triclinic ordered Cd₀.₅Hg₀.₅Te₀.₁₂₅S₀.₈₇₅ [P1] | r2SCAN meta-GGA | me*: 0.06 m₀
Mo2S3Te [C2/m], sheet, 3 layers | r2SCAN+D3(BJ) (remark: doubtful) | me*: 0.66 m₀